Calculated properties

As2Rh2Sr in #14, La atom occupying a Sr lattice site, 1 of 8 replaced; LDA; density of states within about 0.4 eV of the Fermi level: 0.476 states/eV per atom
Au2Pd6Zr in #12, neutral Pd monovacancy (next to 3 Au and 9 Pd), supercell of 36 atoms; LDA; density of states within about 0.4 eV of the Fermi level: 0.595 states/eV per atom
Ge2NiSr in #10; r²SCAN; density of states within about 0.4 eV of the Fermi level: 0.469 states/eV per atom
La2PdNi3As4 in P-4m2, neutral As-on-Ni antisite (4-fold site), 30-atom cell; HISS; density of states within about 0.4 eV of the Fermi level: 0.271 states/eV per atom
AlMnSc in #74, neutral Sc-on-Al antisite defect, supercell of 36 atoms; r2SCAN+rVV10; density of states within about 0.4 eV of the Fermi level: 0.922 states/eV per atom; spin polarisation near the Fermi level: -39.18 %; net spin moment of the cell: 28.1 μB; largest spin moment on one atom: 2.998 μB
C5NbSi2Ti2 in #156, neutral C monovacancy (next to 3 Nb and 1 Si), supercell of 30 atoms; SG4; density of states within about 0.4 eV of the Fermi level: 0.340 states/eV per atom
(100)-oriented Cu2Ti surface in #63, 3.9 Å thick layer; r²SCAN; density of states within about 0.4 eV of the Fermi level: 1.037 states/eV per atom
magnetoplumbite-type SrM, neutral O monovacancy (site 5 of 5), supercell of 64 atoms; r2SCAN+rVV10; density of states within about 0.4 eV of the Fermi level: 0.319 states/eV per atom; spin polarisation near the Fermi level: -52.79 %; net spin moment of the cell: 117.9 μB; largest spin moment on one atom: 4.097 μB
In6N2P3Sb in Pm, Ge substituting for P (site 3 of 3), 1 in 6; r2SCAN+SOC; density of states within about 0.4 eV of the Fermi level: 0.144 states/eV per atom
AgCuScY in #99, Cd atom occupying a Cu lattice site, 1 of 8 replaced; GGA-PBEsol; density of states within about 0.4 eV of the Fermi level: 0.867 states/eV per atom
Hf2S4TaTe2 in #156; MS1; density of states within about 0.4 eV of the Fermi level: 0.345 states/eV per atom
Hf5Ge4 in P63/mcm; GGA-PBEsol; density of states within about 0.4 eV of the Fermi level: 0.450 states/eV per atom
AuCu2Sn3 in #194, Sb atom occupying a Sn lattice site (next to 3 Au and 3 Cu), 1 of 18 replaced; optB88-vdW; density of states within about 0.4 eV of the Fermi level: 0.328 states/eV per atom
AgAl4Ca2Ga3 in #115, neutral Al interstitial, supercell of 30 atoms; r²SCAN; density of states within about 0.4 eV of the Fermi level: 0.238 states/eV per atom
CaZnGe in P31m, neutral Zn vacancy, 27-atom cell; LDA; density of states within about 0.4 eV of the Fermi level: 0.302 states/eV per atom
Ge2Nb2Si4Ta in #1; r2SCAN+SOC; density of states within about 0.4 eV of the Fermi level: 0.295 states/eV per atom; energy of mixing from TaNb2Ge6 and TaNb2Si6 in the C222 structure: 20.37 meV/atom